Computed values

When Ca2MgNi4Al3 (P-4m2) is calculated with HSE06 (remark: doubtful: it includes the strain energy of another functional's geometry), the heat of formation is -0.36 eV atom⁻¹.